Q: What does DFT (r2SCAN) give for Y2N [R-3m]?
A: The average DOS within approximately ±0.2 eV of the Fermi level is 0.651 states/eV per atom and the Fermi velocity averaged over the Fermi surface is 3.467 10⁵ m/s.

Task: estimate the r2SCAN-L result for MgHfPd2 [Fm-3m] (+3% (111) biaxial strain, out-of-plane dimension fixed).
Answer: average DOS within approximately ±0.2 eV of the Fermi level 0.613 states/eV per atom, Fermi velocity averaged over the Fermi surface 5.849 10⁵ m/s, strain-induced change in total energy 25.95 meV atom⁻¹ and average in-plane stress (tensile positive) 7.718 GPa